Computed values

We ran HSE12s on InAlTeO2 (space group Cm) and found that its calculated bandgap energy is 0.00 eV.
We ran MS0 on Co4Ga3Sn (space group P4/mmm) (-1.5% uniaxial strain along [100]) and found that its calculated bandgap energy is 0.00 eV.
When AuMn3Nb2 (space group #194) is calculated with AM05, the calculated bandgap energy is 0.00 eV.
When Ga4Ti2Hf (space group #71) (at a pressure of 8 GPa) is calculated with HSE06 hybrid DFT, the calculated bandgap energy is 0.00 eV.
We ran PBEsol+SOC on Ru7Rh (space group #225) and found that its calculated bandgap energy is 0.00 eV.
When a sheet of WTeO6 is calculated with r2SCAN meta-GGA, the calculated bandgap energy is 0.15 eV.
When Mo5VN3 (space group #156) is calculated with HSE06 hybrid DFT, the calculated bandgap energy is 0.00 eV.
In experiments on unstrained MoB2 (hexagonal, P6/mmm), the band gap is 0 eV (metallic, no gap). We ran HSE06 hybrid DFT on alpha-MoB2 (-3% equibiaxial strain in (11-20)) and found that its calculated bandgap energy is 0.00 eV.
When WVS2Se2 (space group P-6m2) is calculated with r2SCAN+D3(BJ), the calculated bandgap energy is 0.00 eV.
We ran HSE06 hybrid DFT on Zn2PbSrO2S2 (space group #156) and found that its calculated bandgap energy is 3.33 eV.
When RuBi4Br2 (space group I4/m) (+2% biaxial strain in the (110) plane) is calculated with rev-vdW-DF2 (remark: doubtful: the cells may differ in a second way, such as a distortion that only some of them made, so their differences needn't come from the stated change), the calculated bandgap energy is 0.55 eV.
When Mg5Ag (space group #140) is calculated with r2SCAN meta-GGA, the calculated bandgap energy is 0.00 eV.